r2SCAN meta-GGA run on Cd5PbTe6 in C2/m, monoclinic finished: average nearest-neighbor distance at the 2-coordinate Pb site = 3.172 Å